compound	case	theory	remark	result
gaseous Al2Cl6 in the saturated vapor over solid AlCl3	layered structure, space group C2/m, 2 formula units per primitive cell	PBE0-D4//rev-vdW-DF2	the same calculation in rev-vdW-DF2 missed its lab check on differences between like compounds; melting and decomposition are ignored	mole fraction in the saturated vapor at a total pressure of 1 Torr 1
amorphous In-Ga-Zn oxide (In:Ga:Zn = 1:2:1)	O atom (bonded to 1 Ga and 2 Zn; 3.92 Å from the defect) at an O vacancy (charge +2; the missing O was bonded to 2 Ga and 1 Zn; nearest metals Zn at 2.2 Å, Ga at 2.3 Å, Ga at 2.3 Å, Ga at 3.0 Å and Ga at 3.2 Å)	r²SCAN	such values missed their lab check; a learned potential made the glass	C_Q (e²qQ/h) of ¹⁷O 4.96 MHz; asymmetry ηQ of the quadrupole coupling tensor 0.08
GaN:Lu (16.7 cat%), layered hexagonal structure with the layers fixed flat	clamped to the wurtzite phase's (0001) plane at +1% biaxial strain, one quasi-random Ga40Lu8N48 cell	r²SCAN+rVV10	-	effective number of nearest neighbors of Ga 3.1; mean bond length around Ga 1.879 angstrom; effective number of nearest neighbors of Lu 4.3; mean bond length around Lu 2.147 angstrom; effective number of nearest neighbors of N 3.0; mean bond length around N 1.900 angstrom
a-Al2O3 (7.2 OH/nm²)	tricarbonyl(cycloheptatriene)molybdenum adsorbed on a full inhibitor layer of butylphosphonic acid (bound by BuPO3H2 + OH* → PC4H10O3* + H2O; 5.4 per nm²), less one molecule per cell,, 1.11 nm² cell	transition-state theory on optB88-vdW//r²SCAN+rVV10	not checked against measurements; one patch of a glass that a learned potential made; the reference layer relaxed to a lower form; the slab has a lower form; with estimated vibrations	Arrhenius E_des for intact molecular desorption at 250 °C 0.89 eV; common logarithm of k_des in s⁻¹ for the molecularly adsorbed species leaving intact at 150 °C 7.3; common logarithm of k_des in s⁻¹ for the molecularly adsorbed species leaving intact at 250 °C 9.4; common logarithm of k_des in s⁻¹ for the molecularly adsorbed species leaving intact at 350 °C 10.7